monoclinic Hf5C3Sn2 in C2/m, P_{C} center (site 2 of 2), 1 in 9
functional: PBEsol
electronic DOS in a window of about ±0.4 eV centered on the Fermi energy: 0.312 states/eV per atom

tetragonal CuNi4Y2As3 in P-4m2, Ni_{As}[0] center (5-fold site), 30-atom cell
functional: LDA
remark: doubtful: the average over energy may be far from the value at the Fermi level itself, and can even change the other way
electronic DOS in a window of about ±0.4 eV centered on the Fermi energy: 0.655 states/eV per atom